OH on chlorinated monoclinic HfO2(-111) with 2.3 terminal and 6.9 bridging Cl per nm², coverage 0.76 per nm², intact | r2SCAN+rVV10 (remark: a bond of the surface opens) | net Bader charge of the adsorbate -0.72 e | ΔE_vac on adsorption -0.03 eV | magnitude of the net Hirshfeld spin moment on the adsorbate 0.00 μB
SiHCl3 adsorbed on a freestanding MoS2 monolayer with one S vacancy per 16 top-layer S sites, coverage 0.72 per nm², intact | r2SCAN+rVV10 | net Bader charge of the adsorbate -0.01 e | ΔE_vac on adsorption -0.23 eV
RuCp2 adsorbed on Si(110), with one H on each top Si atom, coverage 0.80 per nm², intact | r2SCAN+rVV10 | net Bader charge of the adsorbate -0.01 e | ΔE_vac on adsorption -0.10 eV
adsorbed InCl3 on bare amorphous InGaZnO4, coverage 0.86 per nm², intact | r2SCAN+rVV10 (remark: one small patch, and a learned potential made the glass) | net Bader charge of the adsorbate 0.01 e | ΔE_vac on adsorption 0.32 eV
CH3CCHC(CH2)O adsorbed on Sc/Si-terminated ScSi(010) (axes c < a < b) | rev-vdW-DF2 | net Bader charge of the adsorbate -1.67 e | change in work function due to adsorption of one adsorbate per 1.16 nm² 0.50 eV | ω_max of the adsorbate (harmonic) 3105 cm^-1
CHCHCHCHCHC adsorbed on the silicon-terminated (021) face of the C49 polymorph of TiSi2 (a axis shortest, b axis longest) | rev-vdW-DF2 | net Bader charge of the adsorbate -3.20 e | change in work function due to adsorption of one adsorbate per 1.36 nm² -0.58 eV | ω_max of the adsorbate (harmonic) 3068 cm^-1
CH2C(C)C(C)CHCHCC adsorbed on Ru(0001) | rev-vdW-DF2 | net Bader charge of the adsorbate -1.73 e | change in work function due to adsorption of one adsorbate per 1.02 nm² -0.71 eV | ω_max of the adsorbate (harmonic) 3122 cm^-1
H2O adsorbate on a clean InP(110) substrate, coverage 0.68 per nm², intact | r2SCAN+rVV10 | net Bader charge of the adsorbate -0.01 e | ΔE_vac on adsorption -0.06 eV
N2H4 adsorbed on Rh(111) precovered with 7.9 NH per nm², 1.01 nm² cell | rev-vdW-DF2 (remark: the layer rearranges into a higher form than its reference, and a lower one may exist) | net Bader charge of the adsorbate 0.09 e | adsorption-induced work function change -0.25 eV | ω_max of the adsorbate (harmonic) 3381 cm^-1
SiCl4 adsorbed on bare β-Si3N4(10-10), coverage 0.76 per nm², intact | r2SCAN+rVV10 (remark: at best metastable, as a reacted form is lower in r2SCAN+rVV10) | net Bader charge of the adsorbate 0.04 e | ΔE_vac on adsorption -0.88 eV
SiBr2CH3* on Si-terminated Mo3Si(110) | rev-vdW-DF2 | net Bader charge of the adsorbate -0.35 e | change in work function due to adsorption of one adsorbate per 1.35 nm² -0.13 eV | ω_max of the adsorbate (harmonic) 3033 cm^-1
NH2 adsorbed on TiN(111), with a full layer of O in the places of the next N, and H on one O in three, coverage 1.08 per nm², intact | r2SCAN+rVV10 (remark: an idealized termination; at best metastable, as a reacted form is lower in r2SCAN+rVV10; a bond of the surface opens) | net Bader charge of the adsorbate -0.49 e | work function change upon adsorption -0.67 eV | magnitude of the net Hirshfeld spin moment on the adsorbate 0.00 μB
PH2 adspecies on the Si termination of tetragonal MoSi2(112) | rev-vdW-DF2 | net Bader charge of the adsorbate -0.41 e | change in work function due to adsorption of one adsorbate per 1.24 nm² 0.05 eV | ω_max of the adsorbate (harmonic) 2292 cm^-1
SiH4 on N(CH3)2-precovered Mo(110) (4.5 N(CH3)2/nm²), 1.12 nm² cell | rev-vdW-DF2 (remark: the layer rearranges into a higher form than its reference, and a lower one may exist; an adsorbed state may be short-lived; it may split as it lands) | net Bader charge of the adsorbate -0.71 e | adsorption-induced work function change 0.13 eV | ω_max of the adsorbate (harmonic) 2076 cm^-1
Zn(hfac) adsorbed on Cu(111), hfac: hexafluoroacetylacetonate | rev-vdW-DF2 | net Bader charge of the adsorbate 0.03 e | change in work function due to adsorption of one adsorbate per 1.41 nm² 0.12 eV | ω_max of the adsorbate (harmonic) 3162 cm^-1
CH3C(CH2)(CH3)NH2(ads) on β-Mo2N(001) (Mo/N-term.) | rev-vdW-DF2 | net Bader charge of the adsorbate -0.38 e | change in work function due to adsorption of one adsorbate per 1.08 nm² -0.66 eV | ω_max of the adsorbate (harmonic) 3368 cm^-1